We ran ωB97M-V/SMD//B3LYP-D4 on the second transition state in the aqueous cleavage of the Si-N bond of Si(NH2)(OH)2-N(SiH3)2 (a cluster model of silicon nitride) by HF with H3O⁺ (3 further explicit waters, etchant at 1 mol/L, its parts already together, associative path; at this point: H transfer) and found that its Si-N WBO (bond to leaving group) is 0.59, its IAO partial charge of the central Si is 1.86 e and its IAO charge on the leaving N is -1.22 e.
We ran ωB97M-V/SMD//B3LYP-D4 on the third intermediate in the aqueous cleavage of the Si-N bond of Si(NH2)2(OH)-NHSiH3 (a cluster model of silicon nitride) by NH2OH (by its O) (3 further explicit waters, etchant at 1 mol/L, associative path; at this point: adduct) and found that its Si-N WBO (bond to leaving group) is 0.39, its IAO partial charge of the central Si is 1.74 e and its IAO charge on the leaving N is -0.93 e.
We ran ωB97M-V/SMD//B3LYP-D4 on the first activated complex formed when an aqueous HF<sub>2</sub>⁻ ion breaks the silicon–nitrogen bond of the SiCN model compound Si(NH<sub>2</sub>)<sub>3</sub>-NHSi(CH<sub>3</sub>)<sub>3</sub> (3 further explicit waters, etchant at 1 mol/L, associative path; at this point: Si-F forms) and found that its Si-N WBO (bond to leaving group) is 0.82, its IAO partial charge of the central Si is 1.74 e, its IAO charge on the leaving N is -1.16 e and its Wiberg bond index of the forming Si–F bond is 0.18.
When the first intermediate in the aqueous cleavage of the Si-N bond of Si(NH2)3-N(CH3)SiH3 (a cluster model of SiCN) by water (helped by H3PO4) (3 further explicit waters, etchant at 1 mol/L, associative path; at this point: adduct) is calculated with ωB97M-V/SMD//B3LYP-D4, the Si-N WBO (bond to leaving group) is 0.68, the IAO partial charge of the central Si is 1.69 e, the IAO charge on the leaving N is -1.01 e and the WBI of the newly formed Si–O bond is 0.49.
When the seventh transition state in the aqueous cleavage of the Si-N bond of Si(CH3)(NH2)2-NHSiH3 (a cluster model of SiCN) by HF (3 further explicit waters, etchant at 1 mol/L, associative path; at this point: Si-N breaks) is calculated with ωB97M-V/SMD//B3LYP-D4, the Si-N WBO (bond to leaving group) is 0.22, the IAO partial charge of the central Si is 1.70 e and the IAO charge on the leaving N is -0.96 e.
When the third intermediate in the aqueous cleavage of the Si-N bond of Si(NH2)2F-NHSiH3 (a cluster model of silicon nitride) by H2F3⁻ (3 further explicit waters, etchant at 1 mol/L, associative path; at this point: adduct) is calculated with ωB97M-V/SMD//B3LYP-D4, the Si-N WBO (bond to leaving group) is 0.65, the IAO partial charge of the central Si is 1.84 e, the IAO charge on the leaving N is -1.16 e and the WBI of the newly formed Si–O bond is 0.43.
We ran ωB97M-V/SMD//B3LYP-D4 on the third intermediate in the aqueous cleavage of the Si-N bond of Si(NH2)2(OH)-NHSiH3 (a cluster model of silicon nitride) by HF with H3O⁺ (3 further explicit waters, etchant at 1 mol/L, its parts already together, associative path; at this point: adduct) and found that its Si-N WBO (bond to leaving group) is 0.64, its IAO partial charge of the central Si is 1.81 e, its IAO charge on the leaving N is -1.17 e and its WBI of the newly formed Si–F bond is 0.50.
When the second intermediate in the aqueous cleavage of the Si-N bond of SiF3-NHSiH3 (a cluster model of silicon nitride) by HF with acetic acid (3 further explicit waters, etchant at 1 mol/L, its parts already together, associative path; at this point: adduct) is calculated with ωB97M-V/SMD//B3LYP-D4, the Si-N WBO (bond to leaving group) is 0.47, the IAO partial charge of the central Si is 2.06 e and the IAO charge on the leaving N is -0.96 e.
We ran ωB97M-V/SMD//B3LYP-D4 on the first transition state in the aqueous cleavage of the Si-N bond of Si(NHSiH3)(NH2)2-NH2 (a cluster model of silicon nitride) by water (3 further explicit waters, in pure water, associative path; at this point: Si-O forms) and found that its Si-N WBO (bond to leaving group) is 0.86, its IAO partial charge of the central Si is 1.74 e, its IAO charge on the leaving N is -1.03 e and its Wiberg bond index of the forming Si–O bond is 0.15.
When the first transition state in the aqueous cleavage of the Si-N bond of Si(NH2)F2-NHSiH3 (a cluster model of silicon nitride) by water (helped by H3PO4) (3 further explicit waters, etchant at 1 mol/L, associative path; at this point: Si-O forms) is calculated with ωB97M-V/SMD//B3LYP-D4, the Si-N WBO (bond to leaving group) is 0.89, the IAO partial charge of the central Si is 2.00 e, the IAO charge on the leaving N is -1.20 e and the Wiberg bond index of the forming Si–O bond is 0.08.
We ran ωB97M-V/SMD//B3LYP-D4 on the 2nd Si-N scission intermediate (Si nitride model cluster: SiF<sub>3</sub>-NHSiH<sub>3</sub>, etching species: NH<sub>2</sub>O⁻, solvent: water) (3 further explicit waters, etchant at 1 mol/L, associative path; at this point: adduct) and found that its Si-N WBO (bond to leaving group) is 0.74, its IAO partial charge of the central Si is 1.95 e, its IAO charge on the leaving N is -1.19 e and its WBI of the newly formed Si–O bond is 0.64.
When the fifth transition state in the aqueous cleavage of the Si-N bond of Si(NH2)2F-NHSiH3 (a cluster model of silicon nitride) by acid hydrolysis with H3O⁺ (2 further explicit waters, etchant at 1 mol/L, associative path; at this point: Si-N breaks) is calculated with ωB97M-V/SMD//B3LYP-D4, the Si-N WBO (bond to leaving group) is 0.08, the IAO partial charge of the central Si is 1.90 e and the IAO charge on the leaving N is -1.01 e.
We ran ωB97M-V/SMD//B3LYP-D4 on the third intermediate in the aqueous cleavage of the Si-N bond of Si(NH2)F2-NH2 (a cluster model of silicon nitride) by H3PO4 (3 further explicit waters, etchant at 1 mol/L, associative path; at this point: adduct) and found that its Si-N WBO (bond to leaving group) is 0.44, its IAO partial charge of the central Si is 1.91 e, its IAO charge on the leaving N is -0.78 e and its WBI of the newly formed Si–O bond is 0.61.
When the intermediate in the aqueous cleavage of the Si-N bond of SiF3-N(SiH3)2 (a cluster model of silicon nitride) by OH⁻ with N(CH3)4⁺ (3 further explicit waters, etchant at 1 mol/L, its parts already together, associative path; at this point: adduct) is calculated with ωB97M-V/SMD//B3LYP-D4, the Si-N WBO (bond to leaving group) is 0.70, the IAO partial charge of the central Si is 1.94 e, the IAO charge on the leaving N is -1.33 e and the WBI of the newly formed Si–O bond is 0.71.
When the fifth transition state in the aqueous cleavage of the Si-N bond of Si(NH2)3-NHSiH3 (a cluster model of silicon nitride) by water (helped by H3PO4) (3 further explicit waters, etchant at 1 mol/L, associative path; at this point: H transfer) is calculated with ωB97M-V/SMD//B3LYP-D4, the Si-N WBO (bond to leaving group) is 0.45, the IAO partial charge of the central Si is 1.74 e and the IAO charge on the leaving N is -0.93 e.
We ran ωB97M-V/SMD//B3LYP-D4 on the second TS of F⁻-induced Si–N bond scission in aqueous Si(CH<sub>3</sub>)(OH)<sub>2</sub>-NHSiH<sub>3</sub> (a molecular model of SiCN) (3 further explicit waters, etchant at 1 mol/L, associative path; at this point: H transfer) and found that its Si-N WBO (bond to leaving group) is 0.48, its IAO partial charge of the central Si is 1.79 e and its IAO charge on the leaving N is -1.05 e.